{"compound": "Ge4 Hf1 V1", "space_group": "C2/m, monoclinic", "method": "DFT-r2SCAN", "ΔE_f [eV/atom]": -0.1}
{"compound": "As1 Rh1 Se1", "space_group": "P2₁3, cubic", "system": "-0.75% (111) biaxial strain", "method": "PET-OMAD-S (machine-learned potential)", "volume per atom [Å^3/atom]": 17}
{"compound": "CaAl2Se3S", "space_group": "Ccc2", "method": "DFT-PBEsol", "volume per atom [Å^3/atom]": 24}
{"compound": "C1 In1 Nb2", "space_group": "R3m, rhombohedral", "method": "PET-MAD-S 1.6 (machine-learned potential)", "volume per atom [Å^3/atom]": 16}
{"compound": "P2 S1 Se2", "space_group": "R3̄m, rhombohedral", "method": "MACE-MPA-0+D3(BJ) (machine-learned potential)", "ΔE_f [eV/atom]": 0.1}
{"compound": "Ga1 N2 Y1", "space_group": "P3m1, trigonal", "method": "DFT-PBEsol", "volume per atom [Å^3/atom]": 15}
{"compound": "Pt2 S1 Se1", "space_group": "Fmmm, orthorhombic", "method": "DFT-r2SCAN", "θ_D from the mean sound velocity [K]": 208.2}
{"compound": "As1 Ga4 P3", "space_group": "R3̄m, rhombohedral", "method": "DFT-r2SCAN", "DOS within ~0.2 eV of E_F [states/eV per atom]": 0.449}
{"compound": "CsAlSi", "space_group": "P-6m2", "method": "PET-MAD-S 1.6 (machine-learned potential)", "min. optical phonon freq. at Γ (imag. as negative) [cm^-1]": 77.37}
{"compound": "Ag1 B1 O2", "space_group": "I4̄2d, tetragonal", "method": "rev-vdW-DF2", "remark": "doubtful", "m_h* (harmonic average over directions) [mₑ]": 2.362}
{"compound": "Cs2 F1 Nb1 O3", "space_group": "I4mm, tetragonal", "method": "DFT-PBEsol", "remark": "without LO-TO splitting", "highest Γ-point phonon frequency [cm^-1]": 790}
{"compound": "Ba1 La1 P2 Pd2", "space_group": "P3̄m1, trigonal", "method": "DFT (LDA)", "volume per atom [Å^3/atom]": 22}